We ran DFT (r2SCAN) on the KRuPb2O6 (010) surface (No. 14) (film thickness 6.3 Å) (remark: doubtful: so small a gap may close between the k-points) and found that its calculated E_gap is 0.04 eV.

We ran DFT (PBEsol) on the CaPtCuGa2 (100) surface (No. 119) (film thickness 6.2 Å) and found that its calculated E_gap is 0.00 eV.

When the CsLi2BiBr6 (11-20) surface (No. 148) (film thickness 10.4 Å) is calculated with HISS, the calculated E_gap is 4.14 eV.

We ran DFT-LDA on the RhIn4 (001) surface (No. 123) (film thickness 6.0 Å) and found that its calculated E_gap is 0.00 eV.

When Nb10C7 (No. 12) is calculated with hybrid DFT (HSE06), the calculated E_gap is 0.00 eV.

When the WPd4 (001) surface (No. 87) (film thickness 3.8 Å) is calculated with HISS+SOC, the calculated E_gap is 0.00 eV.

When AgZn2BO4 (I-42m) is calculated with HLE17, the calculated E_gap is 1.77 eV.

When the Ti3CuAl2 (001) surface (No. 10) (film thickness 20.5 Å) is calculated with r2SCAN+D3(BJ)-ATM, the calculated E_gap is 0.00 eV.

We ran DFT (r2SCAN) on the Ba2AuN (11-20) surface (No. 166) (film thickness 14.0 Å) and found that its calculated E_gap is 0.71 eV.

We ran rev-vdW-DF2 on the Hf2CN (001) surface (No. 141) (film thickness 9.1 Å) and found that its calculated E_gap is 0.00 eV.

We ran hybrid DFT (HSE06) on the VPt2Pd6 (100) surface (No. 69) (film thickness 5.8 Å) and found that its calculated E_gap is 0.00 eV.

We ran DFT (r2SCAN) on the LuCuSi (11-20) surface (No. 194) (film thickness 8.1 Å) and found that its calculated E_gap is 0.00 eV.

When the (001) surface of CaAg2Sn (Pmmn) (10.6 Å film) is calculated with HISS, the calculated E_gap is 0.00 eV.

We ran HSE12s on the CsCl-type VTc (110) surface (film thickness 6.3 Å) and found that its calculated E_gap is 0.00 eV.

When TaMo5Mn2Ru4 (I4mm) is calculated with hybrid DFT (HSE06), the calculated E_gap is 0.00 eV.

We ran hybrid DFT (HSE06) on the In3Al2Sb5 (100) surface (No. 44) (film thickness 4.5 Å) and found that its calculated E_gap is 1.81 eV.

When the ScRhGe (010) surface (No. 62) (film thickness 8.2 Å) is calculated with EV93, the calculated E_gap is 0.00 eV.

When Ti2TaGe (No. 123) is calculated with r2SCAN+SOC, the calculated E_gap is 0.00 eV.

When CrMnAl (No. 107) is calculated with HISS, the calculated E_gap is 0.00 eV.

We ran MS1 on a 2D form of MnNi2S6 (No. 12) (1-layer-thick film) and found that its calculated E_gap is 0.54 eV.

We ran hybrid DFT (HSE06) on the CuHgInTe3 (010) surface (No. 8) (film thickness 4.4 Å) and found that its calculated E_gap is 1.89 eV.

We ran hybrid DFT (HSE06) on the W5RuPt4 (110) surface (No. 123) (film thickness 7.7 Å) and found that its calculated E_gap is 0.00 eV.

We ran r2SCAN+D3(BJ)-ATM on the Au4CuGa (010) surface (No. 65) (film thickness 10.9 Å) and found that its calculated E_gap is 0.00 eV.

We ran HSE12s on a (100) thin film of MgRh2Zn2 (thickness t ≈ 14 Å (ordered-cell indices), In substitution at the outermost Zn sites) and found that its calculated E_gap is 0.00 eV.

We ran r2SCAN+rVV10 on the (100) surface of HfSnGe2O8 (Cmmm) (9.7 Å film) and found that its calculated E_gap is 1.36 eV.

When a sheet of HfSnS4 (P21/m) (2 layers) is calculated with SCAN, the calculated E_gap is 1.65 eV.

When the SnPtO4 (110) surface (No. 109) (film thickness 6.9 Å) is calculated with r2SCAN+rVV10, the calculated E_gap is 0.41 eV.

We ran DFT-LDA on C14 Nb2Ni3Si and found that its calculated E_gap is 0.00 eV.

We ran DFT (PBEsol) on the BaNiGa2 (10-10) surface (No. 166) (film thickness 3.6 Å) and found that its calculated E_gap is 0.00 eV.

We ran HISS on the (110) surface of Ti3TaNb (C2/m) (12.8 Å film) and found that its calculated E_gap is 0.00 eV.

When the (100) surface of ZrTi2In5 (I4/mmm) (4.3 Å film) is calculated with DFT (PBEsol), the calculated E_gap is 0.00 eV.

We ran DFT (PBEsol) on CsCdAs (P4/nmm) and found that its calculated E_gap is 0.16 eV.